Formula & Space group & System & Functional & Remark & Result \\
\hline
diamond cubic Si & Fd-3m & O_i-Au_Si, overall spin moment 1 μB when the defect charge is 0, 0 μB when it is -1 & DFT (r2SCAN) & such energies were too low in their lab check & vertical transition energy for radiative electron capture, initial charge state 0 0.13 eV; vertical optical transition energy for electron ionization at q = -1 0.34 eV; Eem^vert (h⁺ capture, initial q = -1) 0.43 eV; vertical photoionization energy for hole emission from charge state 0 0.64 eV \\
cubic CdTe & - & Ge_Cd, overall spin moment 1 μB when the defect charge is +1, 0 μB when it is 0 & HISS & such values missed their lab check & vertical transition energy for radiative electron capture, initial charge state +1 0.65 eV; vertical optical transition energy for electron ionization at q = 0 1.29 eV; Eem^vert (h⁺ capture, initial q = 0) 0.55 eV; vertical photoionization energy for hole emission from charge state +1 1.20 eV \\
zinc-blende InP & F-43m & Ta on In's site, net spin 0 μB at charge +2 and 1 μB at charge +1 & HISS & such values missed their lab check & vertical transition energy for radiative electron capture, initial charge state +2 0.97 eV; vertical optical transition energy for electron ionization at q = +1 1.34 eV; Eem^vert (h⁺ capture, initial q = +1) 0.39 eV; vertical photoionization energy for hole emission from charge state +2 0.76 eV \\
rutile SnO2 & P42/mnm & Hg on Sn's site, net spin 2 μB at charge 0 and 1 μB at charge -1 & DD-r2SCAN & such values missed their lab check & vertical transition energy for radiative electron capture, initial charge state 0 1.09 eV; vertical optical transition energy for electron ionization at q = -1 2.71 eV; Eem^vert (h⁺ capture, initial q = -1) 1.28 eV; vertical photoionization energy for hole emission from charge state 0 2.90 eV \\
bixbyite In2O3 & Ia-3 & Hg_In, In site in a shell of 6 O, mean radius 2.19 Å, charge states 0 and -1 with net moments of 1 μB and 0 μB respectively & HISS & the host also self-traps holes; such values missed their lab check & Eem^vert (h⁺ capture, initial q = -1) 0.96 eV; vertical photoionization energy for hole emission from charge state 0 2.91 eV \\
w-AlN & - & Ta_Al, overall spin moment 0 μB when the defect charge is +2, 1 μB when it is +1 & DFT (r2SCAN) & such energies were too low in their lab check & vertical transition energy for radiative electron capture, initial charge state +2 1.28 eV; vertical optical transition energy for electron ionization at q = +1 2.87 eV; Eem^vert (h⁺ capture, initial q = +1) 2.03 eV; vertical photoionization energy for hole emission from charge state +2 3.63 eV \\
zincblende GaP & - & Ni_Ga, overall spin moment 2 μB when the defect charge is -1, 1 μB when it is -2 & HISS & such values missed their lab check & vertical transition energy for radiative electron capture, initial charge state -1 0.53 eV; vertical optical transition energy for electron ionization at q = -2 0.86 eV; Eem^vert (h⁺ capture, initial q = -2) 1.68 eV; vertical photoionization energy for hole emission from charge state -1 2.02 eV \\
rhombohedral LaAlO3 & - & V_Al, overall spin moment 1 μB when the defect charge is 0, 0 μB when it is -1 & hybrid DFT (HSE06) & the same atoms are lower as another defect; one charge is never the lowest (negative U); such energies were too low in their lab check & vertical transition energy for radiative electron capture, initial charge state 0 2.71 eV; vertical photoionization energy for hole emission from charge state 0 2.75 eV \\
monoclinic Ga2O3 & - & V_O-C_O, 3-fold Ga-coordinated O site (mean distance 1.91 Å) and 4-fold Ga-coordinated O site (mean distance 2.01 Å), total magnetic moment 0 μB for q = 0 and 1 μB for q = -1 & DFT (r2SCAN) & one charge is never the lowest (negative U); the host also self-traps holes; such energies were too low in their lab check & Eem^vert (h⁺ capture, initial q = -1) 1.35 eV \\
MgO & Fm-3m & Zr on Mg's site, net spin 0 μB at charge +2 and 1 μB at charge +1 & DD-r2SCAN & such values missed their lab check & vertical transition energy for radiative electron capture, initial charge state +2 1.31 eV; vertical optical transition energy for electron ionization at q = +1 4.03 eV; Eem^vert (h⁺ capture, initial q = +1) 4.60 eV; vertical photoionization energy for hole emission from charge state +2 7.32 eV \\
cubic Y2O3 & Ia-3 & Ge_Y, Y site, CN = 6 (O), d_avg = 2.28 Å, M = 0 μB (q = -1), 1 μB (q = -2), metastable at q = -1 & hybrid DFT (HSE06) & the host also self-traps holes; such energies were too low in their lab check & Eem^vert (h⁺ capture, initial q = -2) 3.43 eV \\
corundum (Al2O3) & - & C_O, overall spin moment 0 μB when the defect charge is +4, 1 μB when it is +3 & hybrid DFT (HSE06) & it has rearranged away from the named sites; the same atoms are lower as another defect; an unsure charge correction; such energies were too low in their lab check & vertical transition energy for radiative electron capture, initial charge state +4 4.70 eV; vertical photoionization energy for hole emission from charge state +4 3.42 eV \\
ZnTe & F-43m & Ge on Zn's site, net spin 0 μB at charge +2 and 1 μB at charge +1 & hybrid DFT (HSE06) & such energies were too low in their lab check & vertical transition energy for radiative electron capture, initial charge state +2 1.37 eV; vertical optical transition energy for electron ionization at q = +1 2.01 eV; Eem^vert (h⁺ capture, initial q = +1) 0.23 eV; vertical photoionization energy for hole emission from charge state +2 0.87 eV \\
cubic CaF2 & - & F_i, overall spin moment 0 μB when the defect charge is +1, 1 μB when it is 0 & DFT (r2SCAN) & the spin is unsure; may be a broken-symmetry spin state; one charge would lose its carrier to a band; such energies were too low in their lab check & vertical transition energy for radiative electron capture, initial charge state +1 5.82 eV; vertical photoionization energy for hole emission from charge state +1 2.21 eV \\
zincblende GaAs & - & As_i, μ_tot(q = +1) = 0 μB, μ_tot(q = 0) = 1 μB, q = +1 in a metastable atomic configuration & DD-r2SCAN & such values missed their lab check & vertical transition energy for radiative electron capture, initial charge state +1 0.87 eV; vertical optical transition energy for electron ionization at q = 0 1.22 eV; Eem^vert (h⁺ capture, initial q = 0) 0.12 eV; vertical photoionization energy for hole emission from charge state +1 0.48 eV \\
C & Fd-3m & Al on C's site next to a vacancy of C, net spin 1 μB at charge 0 and 2 μB at charge -1 & HISS & such values missed their lab check & vertical transition energy for radiative electron capture, initial charge state 0 4.17 eV; vertical optical transition energy for electron ionization at q = -1 4.86 eV; Eem^vert (h⁺ capture, initial q = -1) 1.16 eV; vertical photoionization energy for hole emission from charge state 0 1.85 eV \\
monoclinic InGaZnO4 & P2/m & W_In-Sn_In, ordered cation sublattice, on the In site of 6 O neighbours (2.19 Å mean bond length) and the In site of 6 O neighbours (2.19 Å mean bond length), net spin 1 μB at +3, 2 μB at +2, in a metastable state at +3 & DD-r2SCAN & the pair isn't bound at some charges; such values missed their lab check & vertical transition energy for radiative electron capture, initial charge state +3 0.33 eV; vertical optical transition energy for electron ionization at q = +2 2.47 eV; Eem^vert (h⁺ capture, initial q = +2) 1.61 eV; vertical photoionization energy for hole emission from charge state +3 3.75 eV \\
β-SiC & - & Cl_C, overall spin moment 1 μB when the defect charge is +2, 0 μB when it is +1 & DFT (r2SCAN) & such energies were too low in their lab check & vertical transition energy for radiative electron capture, initial charge state +2 0.31 eV; vertical optical transition energy for electron ionization at q = +1 0.55 eV; Eem^vert (h⁺ capture, initial q = +1) 1.18 eV; vertical photoionization energy for hole emission from charge state +2 1.42 eV \\
hexagonal La2O3 & - & Cu_La, overall spin moment 2 μB when the defect charge is +2, 1 μB when it is +1 & hybrid DFT (HSE06) & it has rearranged away from the named sites; the same atoms are lower as another defect; such energies were too low in their lab check & vertical transition energy for radiative electron capture, initial charge state +2 3.59 eV \\
zincblende GaSb & - & O_Sb, overall spin moment 0 μB when the defect charge is +1, 1 μB when it is 0 & DD-r2SCAN & one charge is never the lowest (negative U); such values missed their lab check & vertical transition energy for radiative electron capture, initial charge state +1 0.08 eV; vertical optical transition energy for electron ionization at q = 0 0.62 eV; Eem^vert (h⁺ capture, initial q = 0) 0.08 eV; vertical photoionization energy for hole emission from charge state +1 0.62 eV \\
antiferrodistortive SrTiO3 & - & Ir_Ti, overall spin moment 2 μB when the defect charge is +1, 1 μB when it is 0 & HISS & depends on the cell's size; may include a distortion of the host itself; such values missed their lab check & vertical transition energy for radiative electron capture, initial charge state +1 1.10 eV; vertical optical transition energy for electron ionization at q = 0 3.06 eV; Eem^vert (h⁺ capture, initial q = 0) 1.00 eV; vertical photoionization energy for hole emission from charge state +1 2.96 eV \\
beta-Si3N4 & P63/m & C on Si's site next to Ge on Si's site, net spin 1 μB at charge -1 and 0 μB at charge -2 & HISS & such values missed their lab check & vertical transition energy for radiative electron capture, initial charge state -1 0.25 eV; vertical optical transition energy for electron ionization at q = -2 3.90 eV; Eem^vert (h⁺ capture, initial q = -2) 2.73 eV; vertical photoionization energy for hole emission from charge state -1 6.37 eV \\
α-quartz SiO2 & - & H_i-Zr_Si, overall spin moment 0 μB when the defect charge is +1, 1 μB when it is 0 & DFT (r2SCAN) & one charge is never the lowest (negative U); such energies were too low in their lab check & vertical transition energy for radiative electron capture, initial charge state +1 0.58 eV; vertical optical transition energy for electron ionization at q = 0 3.46 eV; Eem^vert (h⁺ capture, initial q = 0) 3.15 eV; vertical photoionization energy for hole emission from charge state +1 6.02 eV \\
rutile TiO2 & P42/mnm & Au_Ti, overall spin moment 0 μB when the defect charge is -1, 1 μB when it is -2 & DD-r2SCAN & depends on the cell's size; a lower state was found; such values missed their lab check & vertical transition energy for radiative electron capture, initial charge state -1 0.22 eV; vertical optical transition energy for electron ionization at q = -2 2.24 eV \\